At the rSCAN level, YNi4Si [Cmmm] shows a DOS within ~0.2 eV of EF of 0.577 states/eV per atom.

According to GGA-PBEsol, LaY [P-3m1, trigonal] (remark: doubtful) has a DOS within ~0.2 eV of EF of 1.837 states/eV per atom and a mean Fermi velocity ⟨vF⟩ of 2.092 10⁵ m/s.

At the DFT-LDA level, ordered PtGe0.5Si0.5 [Cm, monoclinic] (remark: doubtful: it relaxed to a cell whose proportions differ from the given one's by over 8%) shows a DOS within ~0.2 eV of EF of 0.315 states/eV per atom and a mean Fermi velocity ⟨vF⟩ of 10.08 10⁵ m/s.

At the optB88-vdW level, Zr2ScAl [Pmm2, orthorhombic] shows a DOS within ~0.2 eV of EF of 1.228 states/eV per atom and a mean Fermi velocity ⟨vF⟩ of 2.306 10⁵ m/s.

At the GGA-PBEsol level, Y2ZnAlC [P4/mmm] shows a DOS within ~0.2 eV of EF of 0.647 states/eV per atom, a Voigt–Reuss–Hill shear modulus of 64.88 GPa, a Young's modulus (Voigt–Reuss–Hill average) of 158.4 GPa, a second-order elastic constant C11 of 198.8 GPa, a second-order elastic constant C12 of 25.05 GPa and a second-order elastic constant C13 of 50.68 GPa.

According to HSE06 hybrid DFT, BaPtAs2 [P2/m] has a DOS within ~0.2 eV of EF of 0.087 states/eV per atom, a Voigt–Reuss–Hill shear modulus of 31.52 GPa, a Young's modulus (Voigt–Reuss–Hill average) of 80.68 GPa, a Voigt-Reuss-Hill Poisson ratio ν_VRH of 0.280, a longitudinal acoustic velocity (polycrystalline average) of 3.616 km/s and a vt (polycrystal) of 2.000 km/s.

At the r2SCAN+SOC level, GaMg2Si [Amm2, orthorhombic] (uniaxial strain ∥ [100]: -1.5%) shows a DOS within ~0.2 eV of EF of 0.165 states/eV per atom, a mean Fermi velocity ⟨vF⟩ of 9.958 10⁵ m/s, a strain-induced change in total energy of 1.739 meV atom⁻¹ and a uniaxial stress (tension positive) of -1.989 GPa.

At the r2SCAN meta-GGA level, TiSc2N3 [Immm, orthorhombic] shows a DOS within ~0.2 eV of EF of 0.235 states/eV per atom, a Drude ħω_p (rms average over x, y and z) of 4.943 eV and a direction-averaged ρλ of 13.45 10⁻¹⁶ Ω m².

According to optB88-vdW, MoZrS4 [R3m, rhombohedral] has a DOS within ~0.2 eV of EF of 0.330 states/eV per atom.

According to LAK, Pt2PdSi [Fmmm] (on the lattice of Pt2PdAl) has a DOS within ~0.2 eV of EF of 0.237 states/eV per atom.

At the GGA-PBEsol level, In3Pd2 [P-3m1, trigonal] (uniaxial strain ∥ [0001]: +1.2%) shows a DOS within ~0.2 eV of EF of 0.293 states/eV per atom and a uniaxial stress (tension positive) of 1.578 GPa.

According to r2SCAN meta-GGA, LaP2O4I [P4/mmm, tetragonal] has a DOS within ~0.2 eV of EF of 0.264 states/eV per atom.

At the HSE06 hybrid DFT level, IrMo2Ti [F-43m, cubic] shows a DOS within ~0.2 eV of EF of 0.558 states/eV per atom and a mean Fermi velocity ⟨vF⟩ of 3.950 10⁵ m/s.

According to WC, Si3C [Imm2, orthorhombic] (-4.5% (001) biaxial strain, out-of-plane dimension fixed) has a DOS within ~0.2 eV of EF of 0.202 states/eV per atom.

At the GGA-PBEsol level, GaRe5 [Cmmm, orthorhombic] ((100) plane strained biaxially by -3%) shows a DOS within ~0.2 eV of EF of 0.911 states/eV per atom, a strain-induced change in total energy of 38.57 meV atom⁻¹ and a mean biaxial stress (tension positive) of -15.02 GPa.

According to r2SCAN meta-GGA, C40 NbSi2 [P6422] has a DOS within ~0.2 eV of EF of 0.352 states/eV per atom.